First-principles data

We ran r²SCAN+rVV10 on a C atom (in C3H7O; bonded to H, O and 2 C) of reacted iPrOH (split into C3H7O (on Ta) and H (on Ta)) on bare θ-TaN(0001), ending in Ta (coverage 1.12 per nm²) (remark: the surface is metastable, as it has a lower form; other products may be lower) and found that its length of the C–H bond is 1.09 Å, its length of the C–O bond is 1.50 Å, its interatomic distance between bonded C atoms is 1.51 Å and its vertical distance above the highest heavy atom of the adsorbate-free surface is 2.8 Å.

We ran r²SCAN+rVV10 on a Cl atom (bonded to 2 Al of the surface; one of 2 alike) of the adsorbed product of the step WCl4* → WCl3* + Cl* (earlier: WCl5 dissociates at its bond to Cl) on Al(111) (clean surface) (coverage 0.91 per nm²) (remark: the product may have lower forms) and found that its length of the shortest bond from chlorine to surface aluminum is 2.28 Å, its Cl-Al bond length to surface (max) is 2.49 Å and its vertical distance above the highest heavy atom of the adsorbate-free surface is 2.8 Å.

We ran r²SCAN+rVV10 on Mn_5 cluster adsorbed on a freestanding MoS2 monolayer with a top-side S vacancy concentration of 1/16 (lowest flat-lying form) (remark: the flat form isn't level) and found that its r_min(Mn-Mn) within the cluster is 2.49 Å, its shortest distance to a surface S atom is 2.35 Å, its Bader net charge on the supported cluster (positive = electron-deficient) is 2.40 e, its net spin magnetization of the cluster by Hirshfeld partitioning is 4.2 μ_B and its adhesion energy of the cluster to the support, without cluster relaxation energy (positive = attractive) is 7.15 eV.

When a freestanding 1.78 nm (10-11) film of Ti (P6_3/mmc) (16 atomic layers, both faces Ti-terminated and cut 0.37 Å above the next layer) is calculated with RPBE on rescaled r²SCAN geometries (remark: not checked against measurements), the energy per atom relative to the bulk crystal at 0 K is 0.218 eV atom⁻¹ and the effective surface energy γ_eff at 0 K (excess energy per nominal area) is 1.76 J/m^2.

When the (Be_Ga–Be_Ga) defect complex in β-Ga2O3 (charge -1, spin 1/2, on the Ga site with 4 O at a mean 1.84 Å and the Ga site with 4 O at a mean 1.84 Å, about Cs symmetry, nucleus: Ga with 4 O at 1.83 to 1.87 Å, 3.45 Å from the atom with the most spin, mean of 2 alike) is calculated with r²SCAN on HSE06 geometries, the ⁶⁹Ga nuclear quadrupole coupling eQV_zz/h is 18.1 MHz and the site spin magnetisation (Voronoi-cell integration) is -0.001 electrons.

We ran rev-vdW-DF2 on the reaction Al(CH3)2(Cp)* → Al(CH3)(Cp)* + CH3* on Al/Ru-terminated RuAl(110) (remark: this method missed its lab check; an adsorbate's ring lies on the surface, and has nearly left its metal; no saddle was found on the path) and found that its top of the proposed energy profile, referenced to the adsorbed reactant is 0.01 eV.

When wurtzite Zn0.67Mg0.33O(0001) sandwiched between short-circuited N-terminated WN(0001) electrodes (8 cation planes thick, ordered alloy with zigzag chains of the rarer cation, NiAs-type WN strained to fit the film, abrupt single-domain model) is calculated with PBEsol on r²SCAN+rVV10 geometries (remark: the same calculation in r2SCAN+rVV10 missed its lab check; an electrode reconstructed; carriers spilled into the film in r2SCAN+rVV10, so barriers and fields reflect a pinned band edge, not the interface; includes any change in the interface's bonding), the change in electron Schottky barrier height on polarization reversal (P away from minus toward the electrode) is 0.52 eV.

When the rupture of the Si–N linkage of Si(NH2)2(OH)–NHSiH3 (a molecular model of silicon nitride) on reaction with the F⁻ ion in water (1 further explicit water, etchant at 1 mol/L, associative path) is calculated with LC-ωPBE-D3(BJ)/SMD//B3LYP-D4 (remark: this method missed its lab check; with so few waters the separated reactants lie too high, so the etchant seems too reactive), the relative Gibbs energy of the pre-reactive complex (25 °C, separated reactants as zero) is 1.4 kJ mol⁻¹, the free energy of the Si–F bond-forming transition state TS1 relative to the isolated reactants at 25 °C is 34.0 kJ mol⁻¹, the relative free energy ΔG of the adduct IM1 at 25 °C (separated reactants taken as zero) is 16.1 kJ mol⁻¹, the ΔG of TS2 vs. separated reactants (H transfer, 25 °C) is 50.4 kJ mol⁻¹, the Gibbs energy ΔG of the 2nd intermediate (addition complex) relative to the infinitely separated reactants at 25 °C is 52.5 kJ mol⁻¹ and the product-complex free energy at 25 °C, referenced to the free reactants is 2.3 kJ mol⁻¹.

We ran r²SCAN+rVV10 on a 6-atom Fe cluster on Mo(110) (lowest flat-lying form) and found that its r_min(Fe-Fe) within the cluster is 2.51 Å, its shortest distance to a surface Mo atom is 2.41 Å, its Bader net charge on the supported cluster (positive = electron-deficient) is -0.33 e, its net spin magnetization of the cluster by Hirshfeld partitioning is 18.4 μ_B and its adhesion energy of the cluster to the support, without cluster relaxation energy (positive = attractive) is 17.19 eV.

We ran HISS on N on O's site near the interface of amorphous HfO2 on amorphous SiO2 (1.3 Å into the amorphous HfO2 from interface 1, at a site bonded to 3 Hf, Fermi level at the VBM of amorphous HfO2, against N2 molecules and O2 molecules) (remark: one site in one model; a nearby site is lower; a lower state of another sort isn't counted; includes a wider rearrangement of the stack; not converged with the cell's size; not checked against measurements) and found that its defect formation energy in charge state +4 is -3.95 eV.

We ran r²SCAN+rVV10 on the ligand transfer F* + HCOOH → HCOO* + HF, which hands HCOO to a top Hf atom (originally bonded to 6 F) on amorphous HfF4 (1.39 nm² cell) (remark: one site of one small amorphous model) and found that its d_O-Hf (new bond, product) is 2.10 Å.

We ran TASK on a Si dangling bond backed by two Si and one O, with the dangling-bond Si swapped for As, near the Al2O3 interface on Si(001) (0.6 Å into the Si from interface 2, the lower (001) face of Si against Al2O3) (remark: one site in one model; one charge is only metastable; the same calculation in HSE06 missed its lab check) and found that its 0/-1 CTL with respect to the VBM of Si is -0.71 eV.

When the third intermediate in the aqueous cleavage of the Si-Si bond of SiH2F-SiH3 (a cluster model of silicon) by NH2O⁻ (3 further explicit waters, etchant at 1 mol/L, associative path; at this point: with the bond broken and a new group on the center) is calculated with ωB97M-V/SMD//B3LYP-D4, the IAO partial charge of the central Si is 1.41 e and the IAO charge q(Si) of the leaving atom is -0.29 e.

We ran r²SCAN on HSE06 geometries on Al on Si's site next to B on C's site in 3C-SiC (F-43m) (3C polytype, charge -1, spin 1/2, about C3v symmetry, nucleus: Al with 3 C at 1.96 Å and 1 B at 2.13 Å, part of the defect, 2.13 Å from the atom with the most spin) (remark: the isotropic part lacks core polarization) and found that its isotropic hyperfine parameter a for ²⁷Al is 84.4 MHz and its ²⁷Al dipolar hyperfine coupling b (A_∥ = a_iso + 2b) is 28.2 MHz.

We ran harmonic transition-state theory on RPBE//rev-vdW-DF2 on the elementary step SiH(CH3)3(ad) → Si(CH3)3(ad) + H(ad) on acac-modified Ir(111) (ligand density 3.1 nm⁻²) (1.61 nm² cell, acac: acetylacetonate) (remark: the layer has a lower arrangement that the search missed; the barrier may be too high, as the path starts above the reactants' lowest state; the layer rearranges into a higher form than its reference, and a lower one may exist; the search may have missed a lower arrangement of the layer; may be too fast, as any rise to the separated fragments isn't counted; the reactant is unbound in this method, so this means little) and found that its log₁₀ of the forward rate constant k_f (s⁻¹) at 200 °C is -23.7, its log₁₀ of the forward rate constant k_f (s⁻¹) at 300 °C is -17.9 and its log₁₀ of the forward rate constant k_f (s⁻¹) at 400 °C is -13.8.

We ran r²SCAN on HSE06 geometries on the (N_O–Ti_Zr) defect complex in monoclinic ZrO2 (charge +2, spin 1/2, on the O site with 3 Zr at a mean 2.09 Å, about C1 symmetry, nucleus: N with 1 O at 1.36 Å, 1 Ti at 2.02 Å and 1 Zr at 2.37 Å, part of the defect and with the most spin) and found that its ¹⁴N nuclear quadrupole coupling constant is -5.75 MHz and its site spin magnetisation (Voronoi-cell integration) is 0.770 electrons.